## Mn3Co4Si in I4/mmm
optPBE-vdW results
volume: 11.4 Å³/atom

## RbBrF2 in R-3m, on the lattice of CsBrF2
RS-DDH results
theoretical band gap: 7.65 eV